| Compound | Space group | Case | Theory | Result |
|---|---|---|---|---|
| trigonal TiSnTaSe6 | P3m1, No. 156 | ε_biax = -2% in the (10-10) plane | HSE06+D3(BJ) | cell volume per atom 21.0 Å³/atom |
| tetragonal Ti3Mo2Pt | P4/mmm, No. 123 | 4 GPa | PET-OMat-S (machine-learned potential) | minimum optical phonon frequency ω_min at the Γ point (imaginary modes negative) 63.43 1/cm |
| ZrPd3Si2 | P6/mmm | - | r²SCAN | electronic density of states near the Fermi level (within about 0.2 eV) 0.966 states/eV per atom; isotropic shear modulus μ (Hill approximation) 48.03 GPa; Hill Young's modulus EH 131.8 GPa; second-order elastic constant C11 203.9 GPa; second-order elastic constant C12 129.2 GPa; second-order elastic constant C13 155.2 GPa |
| Ta2Nb5 | I4/mmm | - | vdW-DF | cell volume per atom 18.7 Å³/atom |
| tetragonal Mg5OSe4 | I-4m2, No. 119 | - | GGA-PBEsol | Debye characteristic temperature from elastic data 299.4 K |
| orthorhombic Ba2Cu3S5 | Cmmm, No. 65 | ε_biax = +1% in the (001) plane | r²SCAN | computed E_gap 0.00 eV |
| Mg6CdO7 | Immm | - | GGA-PBEsol | static k value 14.3 |
| TaIr | I41/amd | - | GGA-PBEsol | electronic density of states near the Fermi level (within about 0.2 eV) 0.577 states/eV per atom; average vF 4.751 10⁵ m/s; isotropic shear modulus μ (Hill approximation) 99.61 GPa; Hill Young's modulus EH 268.8 GPa; second-order elastic constant C11 401.2 GPa; second-order elastic constant C12 299.7 GPa |